DFT results

At the GFN1-xTB (tight binding) level, SnSi5C6 in R3 (-3% uniaxial strain along [0001]) shows a mean electron effective mass of 0.60 m_e.
At the rVV10 level, C14H12Cl6Si2 in #2 (+1.5% biaxial strain in the (001) plane, other dimensions held) shows an energy relative to the unstrained cell of 0.389 meV/atom and a mean in-plane stress, positive in tension of 0.405 GPa.
At the DFT-r2SCAN level, strontium hexafluorotitanate (SrTiF6) in #166 shows a calculated smallest direct gap of 5.000 eV.
According to SOGGA, mercuric sulfide (HgS) in #160 has an elastic constant C44 of 13.17 GPa, a Poisson's ratio (Hill average) of 0.384, a longitudinal speed of sound in a polycrystal of 3.281 km/s, a transverse speed of sound in a polycrystal of 1.422 km/s and an elastic Debye temperature of 163.2 K. When HgS (cinnabar, P3121) is measured, the longitudinal speed of sound is 2.4 km/s and the transverse speed of sound is 1.27 km/s. When HgS (phase not stated) is measured, the Debye temperature is 152 K (calorimetric, extrapolated to 0 K).